First-principles data

rhombohedral Cd4 Mg2 Se7 Zn1 in No. 160, neutral vacancy on the Cd sublattice (site 3 of 4), 42-atom cell, from the pure elements / MACE-MPA-0 (machine-learned potential) / formation energy 2.41 eV
orthorhombic Ir3 Pt1 Si4 Y2 in No. 21 / r2SCAN+SOC / density of states within about 0.4 eV of the Fermi level 0.419 states/eV per atom
cubic titanium trialuminide, In on the Al site, 1 in 24 / hybrid DFT (HSE06) / substitution energy 0.84 eV
Ag5Cu3 in R3m / PET-OMat-S (machine-learned potential) / formation energy 0.09 eV per atom
hexagonal NbSe$_{2}$ (niobium diselenide) in No. 194 / rev-vdW-DF2 / density of states within about 0.4 eV of the Fermi level 0.632 states/eV per atom
(010)-oriented orthorhombic Fe1 P1 Re1 surface in No. 62, 5.6 Å film / DFT (PBEsol) / computed band gap 0.00 eV
SrScAgTe3 in Cmcm / PET-OMAD-S (machine-learned potential) / bulk modulus 41 GPa
rhombohedral C2 Hf1 N3 Ti4 in No. 160, Sn on the Ti site (site 3 of 4), 1 in 16 / DFT (r2SCAN) / lattice constant a 3.084 Å / lattice constant c 37.72 Å / mean distance from the doped site to its 6 nearest neighbours 2.212 Å / change in volume per atom 1.508 %
monoclinic Bi1 Sc1 Se3 in No. 11 / PET-OMAD-S (machine-learned potential) / volume 26.7 Å³ per atom
hexagonal Cu3 Sn1 in No. 194, Mn on the Cu site, 8.33% Mn / hybrid DFT (HSE06) / density of states within about 0.4 eV of the Fermi level 0.214 states/eV per atom / spin polarisation near the Fermi level -2.23 % / net spin moment of the cell 4.092 μB / largest spin moment on one atom 4.254 μB
hexagonal N5 Ti2 W3 in No. 187, neutral vacancy on the W sublattice (site 1 of 2), 40-atom cell / DFT-LDA / density of states within about 0.4 eV of the Fermi level 0.395 states/eV per atom
cubic Cl6 K1 V1 in No. 216, neutral vacancy on the Cl sublattice, 32-atom cell / hybrid DFT (HSE06) (remark: doubtful) / computed widest gap near the Fermi level 1.221 eV
rhombohedral As1 Ge3 La8 Te4 in No. 166, neutral vacancy on the Te sublattice (site 1 of 2), 32-atom cell / DFT-LDA / density of states within about 0.4 eV of the Fermi level 0.396 states/eV per atom
PbCuF4 in C2/m, (010) surface, 5.7 Å film / DFT (PBEsol) / magnetic moment 0.17 μB per atom
(010)-oriented monoclinic Cu1 In1 S1 Te1 surface in No. 9, 4.1 Å film / HSE03 / computed smallest direct gap 2.065 eV
(010)-oriented monoclinic Hg1 Na1 Se1 surface in No. 12, 10.7 Å film / DFT (PBEsol) / electron affinity 3.36 eV